Simulation summary

According to HSE06, the (11-20) UCu2As2 surface (No. 164) (4.0 Å thin film) has a net moment of 0.40 μB/atom.
According to PBEsol, the (100) surface of SrCo2Ga2 (P4/nmm) (4.2 Å film) has a net moment of 0.24 μB/atom.
According to PBEsol, Zr2MoO6 (No. 12) has a net moment of 0.22 μB/atom.
According to r²SCAN, Ca3EuBi2Sb4 (No. 8) has a net moment of 0.67 μB/atom.
At the vdW-DF level, BaCaSrFeO6 (No. 82) shows a net moment of 0.40 μB/atom.
According to PBEsol, Sr2MnReSi2 (No. 115) has a net moment of 0.43 μB/atom.
At the PBEsol level, the (101) Mn8Co surface (No. 139) (9.4 Å thin film) (remark: doubtful) shows a net moment of 0.30 μB/atom.
According to HSE12s, a (0001) film of MoRu2 (about 13 Å thick, with Co for the outermost Ru) has a net moment of 0.92 μB/atom.
According to r²SCAN+D3(BJ), a two-dimensional structure of HfZrV2Se8 (No. 12) (1L) has a net moment of 0.19 μB/atom.
According to r²SCAN, the (100) Co2Ni3Al2 surface (No. 12) (11.2 Å thin film) has a net moment of 0.63 μB/atom.
At the optB88-vdW level, RuCo2Cu2Al5 (No. 38) shows a net moment of 0.04 μB/atom.
At the PBEsol+SOC level, Ni4Zn (No. 87) shows a net moment of 0.24 μB/atom.